DFT results

[HSE06] rutile TiO2 in P42/mnm, Al on Ti's site next to F on O's site, charge -1, spin 1/2, about C1 symmetry, nucleus: Ti with 6 O at 1.98 to 2.04 Å, with the most spin (remark: hardly checked against measurements for such a metal; much of the isotropic part may be the PAW potential's error; the orbital term is left out, and may be large): isotropic part of the ⁴⁷Ti hyperfine tensor = 30.1 MHz